First-principles data

Task: estimate the HSE06 hybrid DFT result for GaPbIO6 in #149.
Answer: a-axis lattice constant 5.148 Å, lattice parameter c 5.466 Å, ρ 6.617 g cm⁻³, average nearest-neighbor distance ⟨dNN⟩ 1.967 Å and minimum interatomic distance 1.878 Å

Task: estimate the r2SCAN meta-GGA result for a P_Bi center (6-fold site) in bismuth dioxide in #15 (1 out of 12).
Answer: a-axis lattice constant 12.23 Å, unit-cell parameter b 5.001 Å, lattice parameter c 5.569 Å, doped-site bond distance d_avg, averaged over the 6 nearest neighbours 1.754 Å and change in cell volume per atom -4.332 %

Task: estimate the r2SCAN meta-GGA result for Ti2Ir2Au in #127.
Answer: a-axis lattice constant 7.360 Å and lattice parameter c 2.934 Å

Q: What does r2SCAN meta-GGA give for a Ru_Os center in CsCl-type osmium monosilicide (1 out of 16)?
A: The a-axis lattice constant is 2.935 Å, the doped-site bond distance d_avg, averaged over the 8 nearest neighbours is 2.537 Å and the change in cell volume per atom is -0.134 %.